At the r²SCAN+rVV10 level, a neutral cobalt-on-aluminum antisite (next to 4 Co and 4 Ta) in TiTaCo2Al4 (P4mm) (relative to the pure elements, supercell of 32 atoms) shows a formation energy of 0.8 eV. At the mBEEF level, a neutral nitrogen-on-phosphorus antisite (site 2 of 2) in In3N2P (R3) (relative to the pure elements, supercell of 24 atoms) (remark: doubtful: it includes the strain energy of another functional's geometry) shows a formation energy of 0.0 eV. According to HSE, a neutral missing selenium atom (3-fold site) in Cs2SrSn2Se4 (C2/m) (relative to the pure elements, supercell of 27 atoms) has a formation energy of 2.7 eV. According to r²SCAN, a neutral missing manganese atom in Mn2FeGa (Fm-3m) (relative to the pure elements, supercell of 32 atoms) (remark: doubtful) has a formation energy of 1.1 eV. According to PET-OMat-S (machine-learned potential), a neutral B interstitial in EuMn2As2 (P-3m1) (30-atom cell, from the pure elements) has a formation energy of -0.2 eV. According to HSE, a neutral Ga vacancy (site 2 of 2) in InGaSb2 (C222) (36-atom cell, from the pure elements) (remark: doubtful: it includes the strain energy of another functional's geometry) has a formation energy of 0.5 eV. At the GGA-PBEsol level, a neutral Zr vacancy in Hf2Zr2C3 (P-1) (28-atom cell, from the pure elements) shows a formation energy of 5.9 eV. At the rVV10 level, a neutral missing selenium atom (next to 1 Sn and 2 Zr) in Hf2ZrSn2Se10 (P-1) (relative to the pure elements, supercell of 30 atoms) shows a formation energy of 1.3 eV. At the TM level, a neutral missing silicon atom (site 2 of 8) in ordered Sn0.1Ge0.1Si0.8 (P1) (relative to the pure elements, supercell of 30 atoms) (remark: doubtful: it includes the strain energy of another functional's geometry) shows a formation energy of 2.4 eV. According to r²SCAN, a neutral missing tin atom (next to 3 Ge and 1 Sn) in ordered Sn0.5Ge0.25Si0.25 (Cm) (relative to the pure elements, supercell of 24 atoms) has a formation energy of 2.5 eV. According to HSE, a neutral missing strontium atom in SrRhGa6 (P4/mmm) (relative to the pure elements, supercell of 32 atoms) (remark: doubtful: it includes the strain energy of another functional's geometry) has a formation energy of 3.2 eV. According to r²SCAN, a neutral missing germanium atom (site 2 of 9) in Sn3Ge9Si2 (P1) (relative to the pure elements, supercell of 28 atoms) has a formation energy of 2.2 eV. At the DFT-LDA level, a neutral missing zinc atom (site 4 of 4) in ordered Cd0.2Zn0.8Te (Cm) (relative to the pure elements, supercell of 30 atoms) (remark: doubtful: it includes the strain energy of another functional's geometry) shows a formation energy of 2.5 eV. At the r²SCAN+D3(BJ) level, a neutral S vacancy (next to 1 Pt and 2 Sn) in TiSn2PtS8 (P2/m) (24-atom cell, from the pure elements) shows a formation energy of 1.9 eV. At the r²SCAN level, a neutral vanadium-on-tantalum antisite (site 1 of 2) in VTa4NbC6 (P-3m1) (relative to the pure elements, supercell of 48 atoms) shows a formation energy of 0.4 eV. At the GGA-PBEsol level, a neutral missing nickel atom (site 1 of 5) in MnFeNi14 (P4/mmm) (relative to the pure elements, supercell of 32 atoms) shows a formation energy of 1.6 eV. At the HSE level, a neutral interstitial hydrogen atom in TaW2B4 (Immm) (relative to the pure elements, supercell of 35 atoms) (remark: doubtful: it includes the strain energy of another functional's geometry) shows a formation energy of 1.8 eV. At the SCAN+rVV10 level, a neutral vanadium-on-tin antisite (10-fold site) in ZrV6Sn4 (C2/m) (relative to the pure elements, supercell of 33 atoms) (remark: doubtful: it includes the strain energy of another functional's geometry) shows a formation energy of 1.9 eV. According to r²SCAN, a neutral Fe-on-Ni antisite (site 4 of 5) in MoFeNi14 (P4/mmm) (32-atom cell, from the pure elements) (remark: doubtful) has a formation energy of 0.2 eV. According to optB88-vdW, a neutral sulfur-on-tellurium antisite (site 1 of 2) in ordered PdTeSe0.5S0.5 (P21) (relative to the pure elements, supercell of 24 atoms) (remark: doubtful: it includes the strain energy of another functional's geometry) has a formation energy of -0.6 eV. At the HSE level, a neutral copper-on-scandium antisite in ScNi4Cu (F-43m) (relative to the pure elements, supercell of 24 atoms) (remark: doubtful: it includes the strain energy of another functional's geometry) shows a formation energy of 3.5 eV. According to HSE, a neutral N vacancy (next to 4 Hf and 2 Ta) in Hf4TaC3N2 (Cm) (30-atom cell, from the pure elements) (remark: doubtful: it includes the strain energy of another functional's geometry) has a formation energy of 2.7 eV. At the r²SCAN level, a neutral missing zinc atom (5-fold site) in Sr2Zn3Ga5 (P-4m2) (relative to the pure elements, supercell of 30 atoms) shows a formation energy of 1.3 eV. According to PET-OMat-S (machine-learned potential), a neutral interstitial nitrogen atom in ZrIrPt2 (P4/mmm) (relative to the pure elements, supercell of 32 atoms) has a formation energy of 1.9 eV.